Q: What does DFT-PBEsol give for LuNi5 in P6/mmm (-1.2% biaxial strain in the (11-20) plane)?
A: The DOS near E_F (about ±0.2 eV) is 1.062 states/eV per atom, the spin polarisation near the Fermi level is -14.89 %, the maximum local spin moment is 0.301 Bohr magnetons, the strain energy per atom is 3.912 meV per atom and the ⟨σ_∥⟩ (tension positive) is -3.954 GPa.

Q: What does DFT (r2SCAN) give for RbCuScN2 in No. 115 (+3% uniaxial strain along [100])?
A: The DOS near E_F (about ±0.2 eV) is 0.218 states/eV per atom, the spin polarisation near the Fermi level is 25.00 % and the maximum local spin moment is 0.328 Bohr magnetons.

Task: estimate the DFT-PBEsol result for AuCu3Ge4 in P2/m.
Answer: DOS near E_F (about ±0.2 eV) 0.332 states/eV per atom

Task: estimate the DFT (LDA) result for CoAg in No. 156 (spins ferromagnetic).
Answer: DOS near E_F (about ±0.2 eV) 0.617 states/eV per atom, Fermi-surface average of v_F 4.506 10⁵ m/s, spin polarisation near the Fermi level -48.30 % and maximum local spin moment 1.667 Bohr magnetons

Q: What does PBE+D3(BJ) give for MoVS4 in No. 187 (+0.5% biaxial strain in the (0001) plane)?
A: The DOS near E_F (about ±0.2 eV) is 0.298 states/eV per atom, the spin polarisation near the Fermi level is -41.63 % and the maximum local spin moment is 0.695 Bohr magnetons.

Q: What does DFT-PBE give for RbMnTe2 in No. 119 (+2% biaxial strain in the (100) plane)?
A: The DOS near E_F (about ±0.2 eV) is 0.431 states/eV per atom, the Fermi-surface average of v_F is 3.641 10⁵ m/s, the spin polarisation near the Fermi level is 99.98 %, the maximum local spin moment is 3.783 Bohr magnetons, the strain energy per atom is 2.616 meV per atom and the ⟨σ_∥⟩ (tension positive) is 0.717 GPa.

Q: What does GFN1-xTB (tight binding) give for Ge3Si2C in No. 156 (-1.5% biaxial strain in the (0001) plane)?
A: The DOS near E_F (about ±0.2 eV) is 0.096 states/eV per atom, the strain energy per atom is 4.523 meV per atom and the ⟨σ_∥⟩ (tension positive) is -2.477 GPa.

Task: estimate the DFT (LDA) result for Cd2SSe in No. 129 (remark: doubtful).
Answer: DOS near E_F (about ±0.2 eV) 0.136 states/eV per atom

Q: What does DFT (r2SCAN) give for BaSrNb2O6 in No. 225 (+1% biaxial strain in the (001) plane)?
A: The DOS near E_F (about ±0.2 eV) is 0.259 states/eV per atom, the strain energy per atom is 3.139 meV per atom and the ⟨σ_∥⟩ (tension positive) is 3.703 GPa.

Task: estimate the LAK result for Pt2Si3 in P63/mmc (-1.6% biaxial strain in the (0001) plane).
Answer: DOS near E_F (about ±0.2 eV) 0.250 states/eV per atom

Q: What does DFT-PBEsol give for TiNbC2 in No. 166?
A: The DOS near E_F (about ±0.2 eV) is 0.316 states/eV per atom, the Fermi-surface average of v_F is 6.152 10⁵ m/s, the orientationally averaged unscreened plasma frequency is 5.743 eV, the basal-plane Drude plasma energy ħω_p is 5.702 eV, the bare c-axis plasma frequency ω_p,c is 5.824 eV and the ρ × λ (directional average) is 9.984 10⁻¹⁶ Ω m².

Q: What does RPBE give for TaCrP8 in No. 5 (-1% biaxial strain in the (001) plane)?
A: The DOS near E_F (about ±0.2 eV) is 0.251 states/eV per atom.

Task: estimate the DFT (LDA) result for NbMoN2 in No. 25 (on the lattice of WMoN2).
Answer: DOS near E_F (about ±0.2 eV) 0.373 states/eV per atom and Fermi-surface average of v_F 4.893 10⁵ m/s

Task: estimate the DFT-PBEsol result for BaCaTa2O6 in No. 121 (on the lattice of SrCaTa2O6).
Answer: DOS near E_F (about ±0.2 eV) 0.246 states/eV per atom

Q: What does BLYP give for PdNiPb in No. 129 (on the lattice of PdNiGe)?
A: The DOS near E_F (about ±0.2 eV) is 0.225 states/eV per atom.

Task: estimate the DFT (r2SCAN) result for NaBaNbBiO6 in F-43m (at 12 GPa).
Answer: DOS near E_F (about ±0.2 eV) 0.158 states/eV per atom